crystal  system  functional  remark  result
Σ3 (111)[1-10] symmetric tilt grain boundary in bcc Mo  loading along the GB normal at 0 K, no Poisson relaxation, 30-site bicrystal cell, narrowest dimension 4.5 Å, GB separation 14 Å, cutoff 520 eV, strain from clean bicrystal length L0, σ > 0 in tension  RPBE  -  axial stress at an applied strain of 18% 31.9 GPa; axial stress at an applied strain of 21% 33.9 GPa
Σ5 (310)[001] symmetric tilt grain boundary in fcc Cu  loading along the GB normal at 0 K, no Poisson relaxation, 40-site bicrystal cell, narrowest dimension 3.6 Å, GB separation 12 Å, cutoff 450 eV, strain from clean bicrystal length L0, σ > 0 in tension  RPBE  -  axial stress at an applied strain of 15.75% 12.6 GPa
a perfect crystal of CsCl-type NiAl  pulled normal to (111) at 0 K with the lateral lattice held and no shear, in its smallest cell, which allows no slip, tension positive  r2SCAN meta-GGA  -  axial stress at an applied strain of 18% 28.6 GPa; axial stress at an applied strain of 21% 29.4 GPa; axial stress at an applied strain of 24% 29.8 GPa; axial stress at an applied strain of 27% 29.9 GPa; axial stress at an applied strain of 27.75% 29.8 GPa; axial stress at an applied strain of 28.5% 29.7 GPa
Tl substituting for Au at the Σ7 (321)[-111] symmetric tilt grain boundary in fcc Au  Tl at one atom per 0.32 nm² of GB, loading along the GB normal at 0 K, no Poisson relaxation, 44-site bicrystal cell, narrowest dimension 5.1 Å, GB separation 12 Å, strain from clean bicrystal length L0, σ > 0 in tension  RPBE  -  axial stress at an applied strain of 0% -2.3 GPa; axial stress at an applied strain of 3% 0.9 GPa
the Σ5 (210)[001] symmetric tilt grain boundary in fcc Al  pulled along its normal at 0 K with the lateral lattice held, 32-site bicrystal 4.0 Å across at its narrowest with boundaries 15 Å apart, 450 eV cutoff, strain counted from the clean bicrystal's length, tension positive  RPBE  not fully relaxed  axial stress at an applied strain of 24% 6.2 GPa
Σ3 (111)[1-10] symmetric tilt grain boundary in bcc W  loading along the GB normal at 0 K, no Poisson relaxation, 30-site bicrystal cell, narrowest dimension 4.5 Å, GB separation 14 Å, cutoff 520 eV, strain from clean bicrystal length L0, σ > 0 in tension  RPBE  not fully relaxed  axial stress at an applied strain of 24% 26.9 GPa
Σ5 (310)[001] symmetric tilt grain boundary in fcc Ag  loading along the GB normal at 0 K, no Poisson relaxation, 40-site bicrystal cell, narrowest dimension 4.1 Å, GB separation 13 Å, cutoff 450 eV, strain from clean bicrystal length L0, σ > 0 in tension  DFT (PBEsol)  -  axial stress at an applied strain of 0% 0.7 GPa; axial stress at an applied strain of 3% 4.1 GPa; axial stress at an applied strain of 6% 6.6 GPa; axial stress at an applied strain of 9% 8.6 GPa; axial stress at an applied strain of 12% 10.3 GPa; axial stress at an applied strain of 13.5% 11.0 GPa
the Σ3 (111)[1-10] symmetric tilt grain boundary in fcc Ir  pulled along its normal at 0 K with the lateral lattice held, 12-site bicrystal 2.7 Å across at its narrowest with boundaries 13 Å apart, 450 eV cutoff, strain counted from the clean bicrystal's length, tension positive  r2SCAN meta-GGA  not fully relaxed  axial stress at an applied strain of 12.75% 33.3 GPa; axial stress at an applied strain of 13.5% 24.8 GPa; axial stress at an applied strain of 15% 27.5 GPa
(101)[010] symmetric tilt grain boundary in C11b WSi2  loading along the GB normal at 0 K, no Poisson relaxation, 24-site bicrystal cell, narrowest dimension 3.2 Å, GB separation 12 Å, cutoff 450 eV, strain from clean bicrystal length L0, σ > 0 in tension  r2SCAN meta-GGA  not fully relaxed  axial stress at an applied strain of 16.5% 25.7 GPa; axial stress at an applied strain of 18% 28.1 GPa
perfect crystal of fcc Rh  stretched perpendicular to the (111) plane at 0 K, zero lateral and shear strain, smallest unit cell, which cannot slip, positive values tensile  r2SCAN meta-GGA  -  axial stress at an applied strain of 18% 40.8 GPa; axial stress at an applied strain of 21% 41.0 GPa; axial stress at an applied strain of 21.75% 40.9 GPa; axial stress at an applied strain of 22.5% 40.8 GPa; axial stress at an applied strain of 24% 40.4 GPa; axial stress at an applied strain of 27% 39.1 GPa
the (10-12)[1-210] symmetric tilt grain boundary in hcp Ru  pulled along its normal at 0 K with the lateral lattice held, 32-site bicrystal 2.7 Å across at its narrowest with boundaries 13 Å apart, 450 eV cutoff, strain counted from the clean bicrystal's length, tension positive  RPBE  not fully relaxed  axial stress at an applied strain of 18% 20.8 GPa